Computed values

r²SCAN run on Ti3NiSi4 [Pm], neutral Ti vacancy (8-fold site), 32-atom cell (remark: doubtful: the average over energy may be far from the value at the Fermi level itself, and can even change the other way) finished: electronic density of states near the Fermi level (within about 0.4 eV) = 0.517 states/eV per atom
r²SCAN run on ordered AlP0.5As0.5 [P3m1], neutral As vacancy (V_{As}) (site 2 of 2), 32-atom cell, chemical potentials of the pure elements (remark: doubtful: it includes the strain energy of another functional's geometry) finished: E_f = 4.60 eV
GGA-PBEsol run on Pt2Sn3 [P63/mmc] finished: a-axis length = 4.355 Å, c-axis lattice parameter = 13.00 Å [experiment: a = 4.34, c = 12.96 Å (D5_b (Pt2Sn3 type))]
PET-OMat-S (machine-learned potential) run on RhCo [R-3m] finished: cell volume per atom = 12.7 Å³/atom
WC run on D022 VNi3 [I4/mmm], (100) surface, 3.5 Å film finished: WF = 4.40 eV
optB88-vdW run on WMoTe4 [Pm], sheet, 1 layer (remark: doubtful: it includes the strain energy of another functional's geometry) finished: cleaving energy = 0.30 J/m2
PET-OMat-S (machine-learned potential) run on PbMgSe2 [R-3m], (11-20) surface plane, 8.1 Å slab finished: surface energy σ = 0.29 J/m2
LAK run on ordered SnS0.5Se1.5 [P21/m], free-standing 2D crystal, 2 monolayers finished: CBM depth below vacuum = 5.06 eV
DFT-LDA run on Zr2MoWO10 [Cm] finished: calculated width of the largest electronic gap close to E_F = 0.732 eV, calculated gap between the highest occupied and lowest unoccupied levels = 0.732 eV
r²SCAN run on ordered NaTa0.5Nb0.5O3 [P4/mmm] finished: calculated bandgap = 2.29 eV
RPBE run on Hf2CrN3 [P-3m1], (10-10) surface, 8.2 Å film finished: net magnetization = 0.24 Bohr magnetons per atom
HSE06@PBE run on alpha-MgCl2 [R-3m], free-standing 2D crystal, 2 monolayers finished: CBM depth below vacuum = 1.86 eV
GGA-PBE run on NaScSTe [R3m] finished: direction-averaged hole mass m_h (harmonic mean) = 0.339 m₀, G_Hill = 25.66 GPa, modulus of elasticity (Hill average) = 63.83 GPa, c11 = 88.52 GPa, c12 = 23.85 GPa
revPBE+D3(BJ) run on ordered MgGe0.5Si0.5N2 [Pc], neutral N vacancy (V_{N}) (site 3 of 4), 32-atom cell, chemical potentials of the pure elements (remark: doubtful: it includes the strain energy of another functional's geometry) finished: E_f = 4.19 eV
PBE+D3 run on Cu3Sn [P63/mmc] finished: electronic density of states near the Fermi level (within about 0.2 eV) = 0.262 states/eV per atom
HSE run on low cristobalite (SiO2) finished: calculated bandgap = 7.25 eV [experiment: SiO2 (amorphous, fused silica): band gap = 9.0 eV (298 K)]
DFT-LDA run on VCrAs2 [Pmc21] finished: formation energy per atom = -0.39 eV/atom
rev-vdW-DF2 run on r-BN [R3m], sheet, 1 layer finished: cleaving energy = 0.36 J/m2
DFT-LDA run on LiMg2Ga [Fm-3m], (110) surface plane, 6.9 Å slab finished: surface energy σ = 0.74 J/m2
DFT-LDA run on Si3C [P-4m2], substitutional P on the Si site (P_{Si}) (next to 4 Si), 16.7% P-doped, under +1.2% (001) epitaxial strain finished: electronic density of states near the Fermi level (within about 0.4 eV) = 0.229 states/eV per atom
GGA-PBEsol run on WMn [Cmmm], (010) surface plane, 12.8 Å slab finished: WF = 4.86 eV
GGA-PBEsol run on MgAl [R-3m], (10-10) surface plane, 8.8 Å slab (remark: doubtful: it includes the strain energy of another functional's geometry) finished: surface energy σ = 0.82 J/m2
GGA-PBEsol run on GaAlS3 [R3c], neutral S vacancy (V_{S}), 40-atom cell, chemical potentials of the pure elements finished: E_f = 2.59 eV
GGA-PBEsol run on CaHF [F-43m], (110) surface plane, 11.6 Å slab (remark: doubtful: it includes the strain energy of another functional's geometry) finished: surface energy σ = 0.60 J/m2